We ran r²SCAN+D4 on IrTe6I3 (R-3c) and found that its minimum VB1–VB2 splitting over states near the VBM is 0.00 eV, its smallest principal effective mass of holes is 0.25 m₀, its maximum eigenvalue of the hole effective-mass tensor is 0.93 m₀, its separation ΔE between the top valence band and the next lower band at the hole band edge is 0.37 eV, its energy of the lowest opposite-spin conduction state above the conduction band minimum is 0.00 eV and its averaged effective mass of the heavier carrier type (electron or hole) is 0.48 m₀.

When CrSbO4 (I41md) is calculated with r²SCAN+U, the minimum VB1–VB2 splitting over states near the VBM is 0.31 eV, the smallest principal effective mass of holes is 2.66 m₀, the maximum eigenvalue of the hole effective-mass tensor is 4.24 m₀ and the separation ΔE between the top valence band and the next lower band at the hole band edge is 0.36 eV.

We ran r²SCAN+D4 on germanium diiodide (R-3m) and found that its minimum VB1–VB2 splitting over states near the VBM is 0.87 eV, its smallest principal effective mass of holes is 1.08 m₀, its maximum eigenvalue of the hole effective-mass tensor is 1.51 m₀, its separation ΔE between the top valence band and the next lower band at the hole band edge is 1.04 eV and its average in-plane electron effective mass is 0.26 m₀.

When antimony triiodide (P63/mmc) is calculated with r²SCAN+D4, the minimum VB1–VB2 splitting over states near the VBM is 0.01 eV, the smallest principal effective mass of holes is 0.28 m₀, the maximum eigenvalue of the hole effective-mass tensor is 5.96 m₀, the separation ΔE between the top valence band and the next lower band at the hole band edge is 0.15 eV and the limited electron DOS mass is 4.05 m₀.